| formula | space group | functional | photon energy at which the direct absorption coefficient reaches 1 μm⁻¹ [eV] | calculated optical absorption onset relative to E_g [eV] | photon energy at which the direct absorption coefficient reaches 10 μm⁻¹ [eV] | direct-transition absorption coefficient α(589 nm) [per μm] | ideal solar conversion efficiency of a 0.5 micron thick PV cell without phonon-assisted absorption [%] |
|---|---|---|---|---|---|---|---|
| NaMgAlCl6 | P-31c | r²SCAN shifted to the HSE06 gap | 6.60 | 0.15 | 6.99 | 0.00 | 0.0 |
| Rb2PaI4Cl2 | C2/m | r²SCAN+rVV10 shifted to the HSE06 gap | 4.47 | 1.25 | 5.49 | 0.00 | 0.1 |
| Rb2MoO2F4 | Cmc21 | r²SCAN shifted to the HSE06 gap | 5.52 | 0.26 | 6.04 | 0.00 | 0.0 |
| KNa2FeH6 | P-1 | r²SCAN shifted to the HSE06 gap | 3.64 | 0.14 | 5.62 | 0.00 | 0.6 |